Simulation summary

| formula | case | functional | remark | result |
|---|---|---|---|---|
| monoclinic ZrO₂ (1̄11) surface after fluorination (18.0 × 10¹⁴ F atoms/cm²) | surface F atom (bonded to 3 Zr; 1.5 Å below the surface's top heavy atom; one of 3 alike) | PBEsol ΔSCF on r2SCAN+rVV10 geometries | its lab check passed, but had no case like this; the surface is metastable, as it has a lower form | vacuum-referenced F 1s core-level binding energy calibrated against one experimental peak 693.28 eV |
| bare (101̄0) face of AlN | F atom (bonded to Al of the surface; F-surface Al 1.66 Å) of reacted NF3 (split into N (on N) and 3 × F (on Al)), surface coverage 1.08 nm⁻² | PBEsol ΔSCF on r2SCAN+rVV10 geometries | its lab check passed, but had no case like this; other products may be lower | F 1s BE (vs. E_vac of the adsorbate-free surface, one-point calibration to experiment) 688.47 eV |
| bare alpha-Al₂O₃ (0001) | F atom (in C2H6FSi; bonded to Si, and to Al of the surface) of reacted SiMe3F (split into C2H6FSi (on Al and O) and CH3 (on Al)), surface coverage 0.73 nm⁻² | PBEsol ΔSCF on r2SCAN+rVV10 geometries | its lab check passed, but had no case like this; other products may be lower | F 1s BE (vs. E_vac of the adsorbate-free surface, one-point calibration to experiment) 692.68 eV |
| bare (001) surface of monoclinic HfO₂ | F atom (bonded to 2 Hf of the surface) of reacted WF6 (split into F5OW (with O from the slab, on Hf) and F (on Hf)), surface coverage 0.95 nm⁻² | HSE06 ΔSCF on r2SCAN+rVV10 geometries | its lab check passed, but had no case like this; the surface is metastable, as it has a lower form; other products may be lower | F 1s BE (vs. E_vac of the adsorbate-free surface, one-point calibration to experiment) 690.90 eV |
| bare Si(100), with buckled dimers (p(2×2)) | F atom (bonded to Si of the surface) of reacted SiF4 (split into F3Si (on Si) and F (on Si)), coverage 0.85 per nm² | HSE06 ΔSCF on r2SCAN+rVV10 geometries | its lab check passed, but had no case like this; other products may be lower | F 1s BE (vs. E_vac of the adsorbate-free surface, one-point calibration to experiment) 690.39 eV |
| gaseous zirconium tetrafluoride (ZrF4) | F atom (bonded to Zr; one of 4 alike), isolated molecule | PBEsol ΔSCF on r2SCAN+rVV10 geometries | its lab check passed, but lacked some of these elements | vacuum-referenced F 1s core-level binding energy calibrated against one experimental peak 692.44 eV; ΔBE(F 1s) vs. F bonded to H in HF(g) -1.87 eV |
| Si0.5Ge0.5(100)-(2×1), with one H on each dimer atom | F atom (bonded to Si of the surface; one of 2 alike) of reacted SF6 (split into F4S (with no bond to the surface) and 2 × F (on Si)), coverage 0.82 per nm² | HSE06 ΔSCF on r2SCAN+rVV10 geometries | its lab check passed, but had no case like this; one random arrangement of the alloy; other products may be lower | F 1s BE (vs. E_vac of the adsorbate-free surface, one-point calibration to experiment) 690.49 eV |
| uncovered (111) face of CoSi₂ with a terminal silicon–cobalt–silicon trilayer | F atom (in F4Mo; bonded to Mo; one of 3 alike) of reacted MoF6 (split into F4Mo (on Co and Si) and 2 × F (on Si)), surface coverage 0.91 nm⁻² | PBEsol ΔSCF on r2SCAN+rVV10 geometries | its lab check passed, but had no case like this; other products may be lower | Fermi-referenced F 1s XPS binding energy calibrated to a single measured peak 684.42 eV |
| SiO₂ (amorphous, dried, strained and exposed Si, free OH: 1.4/nm²) | F atom (in ClF; bonded to Cl) of reacted ClF3 (split into ClFO (with O from the slab, with no bond to the surface) and 2 × F (on Si)), surface coverage 0.69 nm⁻² | r2SCAN ΔSCF on r2SCAN+rVV10 geometries | its lab check passed, but had no case like this; one small patch, and a learned potential made the glass; the surface is metastable, as it has a lower form; other products may be lower; less sure, as electrons probably drifted into a level that the hole pulls down | F 1s BE (vs. E_vac of the adsorbate-free surface, one-point calibration to experiment) 692.63 eV |
| gaseous hafnium tetrafluoride (HfF4) | F atom (bonded to Hf; one of 4 alike), isolated molecular species | r2SCAN ΔSCF on r2SCAN+rVV10 geometries | its lab check passed, but lacked some of these elements | vacuum-referenced F 1s core-level binding energy calibrated against one experimental peak 692.60 eV; ΔBE(F 1s) vs. F bonded to H in HF(g) -1.71 eV; initial-state component of the F 1s binding energy shift with respect to F bound to H in gaseous HF 0.24 eV; screening term in ΔEB(F 1s) relative to H-bound F in HF(g) -1.95 eV |
| bare (100) face of TiN | F atom (bonded to C, and to Ti of the surface; one of 2 alike) of intact adsorbed hexafluorobutadiene, surface coverage 0.86 nm⁻² | r2SCAN ΔSCF on r2SCAN+rVV10 geometries | its lab check passed, but had no case like this; partly dissociated, with a bond stretched by over 18%; at best metastable, as a reacted form is lower | Fermi-referenced F 1s XPS binding energy calibrated to a single measured peak 685.50 eV |
| clean Cu(111) | F atom (bonded to Ge, and to Cu of the surface; F-Ge 1.97 Å, F-surface Cu 2.01 Å; one of 2 alike) of intact adsorbed GeF4, surface coverage 1.14 nm⁻² | r2SCAN ΔSCF on r2SCAN+rVV10 geometries | its lab check passed, but had no case like this; at best metastable, as a reacted form is lower | Fermi-referenced F 1s XPS binding energy calibrated to a single measured peak 682.97 eV |